Computed values

La2Ir3CuSb4 in P-4m2; r2SCAN meta-GGA; total DOS at the Fermi energy calculated with SOC 0.45 per eV per atom